Computed values

According to GW (G0W0 from PBEsol), orthorhombic AuSbS$_{2}$ (Pnma, no. 62) (P = 3 GPa) has a strong-absorption onset (α = 10 μm⁻¹) of 1.851 eV, an optical reflectance for 589 nm light of 45.90 %, an optical constant n at 589 nm of 4.894, a 589 nm extinction coefficient of 1.203, an optical constant n at 193 nm of 1.831 and a 193 nm extinction coefficient of 1.993.